Calculated properties

Sr3Mn2FeO9 (P-3m1) by r2SCAN+U -> highest mode slope 7.8 cm-1/GPa, highest mode Gruneisen parameter 1.97, bulk modulus 173 GPa
D024 HfPd₃ by r²SCAN -> highest mode slope 2.7 cm-1/GPa, highest mode Gruneisen parameter 2.40, least Gruneisen parameter of modes from 50 cm-1 1.8, bulk modulus 195 GPa